DFT results

| Formula | Space group | Case | Theory | Remark | Result |
|---|---|---|---|---|---|
| gaseous MnF3 | - | name: manganese trifluoride | ωB97X-D3(BJ) | - | shortest Mn–F bond length (central atom to ligand) 1.721 Å; largest Mn–F separation between centre and ligand 1.746 Å; minimum F-Mn-F angle 106 °; largest F–Mn–F bond angle 147 ° |
| reaction AlH2(Cp)* → AlH(Cp)* + H* on Al-terminated θ-CuAl2(001) | - | - | rev-vdW-DF2 | this method missed its lab check; the saddle is mainly another motion than the bond's breaking | activation barrier relative to the adsorbed reactant 0.62 eV; transition-state energy relative to the gas-phase reactant -1.13 eV |
| dissociative electron attachment to gas-phase ReBr4 yielding Br⁻ and ReBr3 | - | - | CCSD(T)//ωB97X-D3(BJ) | not checked against measurements | 0 K thermochemical threshold energy -0.67 eV |
| aqueous reaction H2O + SiH3(OSiH3) → SiH3(OH) + SiH3(OH) | - | undissociated molecules at 1 mol/L in pure water, no explicit solvent | ωB97M-V/C-PCM//B3LYP-D4 | checked against only a few measurements | ΔG_rxn at 25 °C 7.0 kJ mol⁻¹ |
| vacuum-separated HfO2 (001) slab containing 6 cation layers and constructed from the monoclinic structure (space group P21/c) | - | with 1 NH3 taken up on each face per 26 Å² cell | r2SCAN+rVV10 | not checked against measurements; sensitive to the arrangement of H | cation layer 1 effective coordination number (layers numbered from the higher-vacuum-level side) 6.2; cation layer 2 effective coordination number (layers numbered from the higher-vacuum-level side) 6.7; cation layer 3 effective coordination number (layers numbered from the higher-vacuum-level side) 6.8; cation layer 4 effective coordination number (layers numbered from the higher-vacuum-level side) 6.8; cation layer 5 effective coordination number (layers numbered from the higher-vacuum-level side) 6.7; cation layer 6 effective coordination number (layers numbered from the higher-vacuum-level side) 6.1 |
| Si | Fd-3m, #227 | As substituting for Si at the interstitial-type Frank partial, Burgers vector 1/3⟨111⟩, line along ⟨110⟩, fault plane (111), core structure: 5/7 ring, with every atom fourfold, one defect per 15.4 Å of line | HSE06 on r2SCAN geometries | the same calculation in r2SCAN missed its lab check | binding energy to the dislocation (positive = attractive) at a Fermi level 0.19 eV above the VBM 0.33 eV; binding energy to the dislocation (positive = attractive) at a Fermi level 0.8 eV above the VBM 0.33 eV |
| the aqueous cleavage of the Si-H bond of Si(GeH3)2(OH)-H (a cluster model of SiGe) by F⁻ | - | 3 further explicit waters, etchant at 1 mol/L, associative path | ωB97M-V/SMD//B3LYP-D4 | this method missed its lab check | ΔG(separated reactants → reactant complex) at 25 °C 19.2 kJ mol⁻¹; G(TS1) − G(separated reactants) for Si–F formation at 25 °C 37.1 kJ mol⁻¹; ΔG(INT1, adduct) at 25 °C relative to separated reactants 26.5 kJ mol⁻¹; ΔG(separated reactants → Int2) at 25 °C, with the bond cleaved and a new substituent on the central atom 87.0 kJ mol⁻¹; relative Gibbs energy of the post-reaction complex (25 °C, separated reactants as zero) -44.3 kJ mol⁻¹ |
| gas-phase protolysis MoOCl4 + CH3CH(CH3)OH → MoO(CH3CH(CH3)O)Cl3 + HCl | - | - | ωB97X-D3(BJ) | - | R_Mo–Cl (reacting bond in reactant 1) 2.27 Å; Mayer bond order of the reacting Mo-Cl bond in the first reactant 1.09; atomic charge of Mo in the first reactant from Hirshfeld population analysis 0.82 e; r(H-O) for the reacting bond of reactant 2 0.96 Å; Mayer bond order (MBO) of the reactive H–O bond in the second reactant 0.98 |
| thermally activated (plasma-free) ALD of TaSi2 on TaSi2(10-12) with Si termination, half-cycles in the order TaI5, SiH3N(CH3)2 | - | doses: 10 Pa for 2 s then 100 Pa for 10 s, with 5 s purges | a mean-field microkinetic model on RPBE//rev-vdW-DF2 (worse than guessing on published processes) | this model missed its lab check; growth from the precursor alone may be false; some by-products' volatility is assumed; saturation is unsure, as dense layers rebuild the surface; no growth of TaSi2, with solid Si3N4 favoured; that may be false, as this functional puts deposition too far uphill | net Si loading per cycle at T = 200 °C 0.00 atoms/nm²; net Ta loading per cycle at T = 200 °C 0.00 atoms/nm² |
| interstitial H in amorphous In-Ga-Zn oxide (In:Ga:Zn = 2:1:1) | - | 171-atom sample no. 4, Fermi level at the conduction band minimum, against ½H2 | r2SCAN | a learned potential made the glass; not checked against measurements; includes a lasting rearrangement of the glass | ΔEf of OH adjacent to two trapped electrons at its lowest-energy site (q = -1) 0.38 eV |
| perovskite polymorph of GdScO3 | - | (001) film at 0% biaxial strain, space group Pnma | PBEsol | not checked against measurements; functionals give different space groups | energy cost of straining the stress-free cell 0.1 meV per formula unit; mean in-plane stress (positive for tension) -0.1 GPa |
| a-SiO2 slab with 4.1 surface OH per nm² | - | reaction Ru(tmm)(CO)3 → Ru(tmm)(CO)2* + CO (Ru(tmm)(CO)3 = tricarbonyl(trimethylenemethane)ruthenium) at a full inhibitor layer of HCOOH (bound by HCOOH + OH* → CHO2* + H2O; 4.1 per nm²), less one molecule per cell,, 1.45 nm² cell | ωB97M-V//r2SCAN+rVV10 | not checked against measurements; one patch of a glass that a learned potential made; the slab has a lower form | ETS − E(separated reactants) 1.09 eV; activation energy from the adsorbed state 1.73 eV; transition-state energy difference between the inhibited and uninhibited surfaces (inhibited − uninhibited, each at its best site) 0.25 eV; ΔEr for forming the adsorbed products from the non-interacting reactants 0.77 eV; overall energy change of reaction from isolated reactants to isolated products 0.96 eV |